Simulation summary

Formula & Space group & Functional & Nearest-neighbour Pu–P distance [Å] \\
\hline
PuP & Fm-3m & r²SCAN & 2.86 \\